First-principles data

Formula, Space group, Theory, Valence band edge splitting ΔEv between spin channels [eV], Fully spin-polarised energy range at the bottom of the conduction band [eV]
Ni13Al4Sb2Si2O28, No. 12, r2SCAN+U, 0.13, 0.15
Rb4Ce3SbSe8, No. 166, r2SCAN+rVV10, 0.02, 0.05
NaPaI4 (sodium protactinium iodide), No. 12, r2SCAN+rVV10, 2.34, 0.22
NaPbVF6, P-31c, r2SCAN+U, 2.11, 1.20
Mg30NiAlO32, P4/mmm, r2SCAN+U, 0.84, 0.00
CeHICl, No. 186, r2SCAN+rVV10, 1.69, 0.78
Mn2(PO4)(P2O7), No. 2, r2SCAN+U, 0.66, 1.53
Ce2P3N7, No. 15, r2SCAN, 2.14, 0.39
CrV3Sb2(PO4)6, P1, r2SCAN+U, 0.09, 0.20
RbPuSn2F8, P2/m, r2SCAN+rVV10, 1.79, 0.57
C32H22CuN8O4S4, No. 1, r2SCAN+rVV10, 0.23, 0.10
MnZrO3 (manganese zirconium oxide), No. 185, r2SCAN+U, 0.14, 0.05
NbVO4, I41md, r2SCAN+U, 1.47, 0.45
Rb3Tl3CuCl8 (rubidium thallium copper chloride), No. 12, r2SCAN+U+rVV10, 0.02, 2.86
eight-layer shifted hexagonal perovskite Ba8CoNb6O24, -, r2SCAN+U, 0.40, 0.24
CsLiNpSe3 (cesium lithium neptunium selenide), No. 63, r2SCAN+rVV10, 0.43, 0.95
Gd2(C3H2O6)3·6H2O, No. 155, r2SCAN+rVV10, 0.01, 0.13
MnV2TeO7, No. 2, r2SCAN+U, 1.94, 0.87
Sr2Cu(BO3)2, P21/c, r2SCAN, 0.74, 2.50
hexagonal MnInO3, No. 185, r2SCAN+U, 0.50, 0.61
C11H13CuNO6, No. 4, r2SCAN+rVV10, 0.01, 2.00
CsAgNpSe3, Cmcm, r2SCAN+rVV10, 0.16, 0.93
Na2LiMnF6 (sodium lithium manganese fluoride), No. 14, r2SCAN+U, 2.43, 2.05
Fr2V3O8, P4bm, r2SCAN+U, 1.93, 0.05
CaEu2I6, P-31m, r2SCAN+rVV10, 2.46, 0.40
C14H28CoN2O16P4, P-1, r2SCAN+rVV10, 1.05, 1.10
Li4Sn3V5O16 (lithium tin vanadium oxide), No. 1, r2SCAN+U, 2.21, 0.92
Cr2Se2IBr, No. 25, r2SCAN+rVV10, 0.07, 1.44
InGaCr2O6 (indium gallium chromium oxide), No. 146, r2SCAN+U, 1.26, 0.22
Ba2MgMo4(P2O7)4, No. 1, r2SCAN+U, 0.27, 0.16
EuBi2S4, Pnma, r2SCAN, 1.58, 0.00
C28H18Br4CuF2N2O2, No. 5, r2SCAN+rVV10, 0.02, 0.90